First-principles data

low-density amorphous InGaZnO₄ (4.75 g/cm³), O atom (neighbours Zn at 2.08 Å (which has 4 O), In at 2.18 Å (6 O), In at 2.19 Å (5 O), In at 2.27 Å (5 O)), quenched sample no. 3, free of defects, convolved with a 1 eV broadening function, energies calibrated on the observed peak of ZnO / r2SCAN with a full core hole (remark: not checked against measurements; a learned potential made the glass) / O K-edge XAS peak cross-section (1st of 3 peaks): 1.22 Mb / σ_abs at O K-edge peak 2 of 3: 0.67 Mb / σ_peak (O K-edge XAS, peak 3 of 3): 0.69 Mb